Computed values

Na2PdBr6 in R-3; HSE06+D3(BJ); calculated minimum direct band gap 2.073 eV
Pb<sub>2</sub>ZrSnO<sub>6</sub> in Pmm2, +1% biaxial strain in the (001) plane; GW (G0W0@r²SCAN); calculated minimum direct band gap 3.806 eV
CsKSn2As2 in P3m1; MVS; calculated minimum direct band gap 1.118 eV
SeOI<sub>2</sub> in P2<sub>1</sub>/m, on the lattice of SOI2; HSE06+D3(BJ); calculated minimum direct band gap 1.822 eV
Y3SbO6 in R-3; r²SCAN+rVV10; calculated minimum direct band gap 2.415 eV
NaYSSe in R3m; TASK; calculated minimum direct band gap 4.009 eV
SnS2, sheet, +1.2% biaxial strain in its plane; HSE06@PBE; calculated minimum direct band gap 2.687 eV
alpha-Bi2O3 in P21/c, +4.5% biaxial strain in the (001) plane; DFT-r2SCAN; calculated minimum direct band gap 2.966 eV; vs experimental value: unstrained Bi2O3 (β, tetragonal, P-421c): band gap = 2.58 eV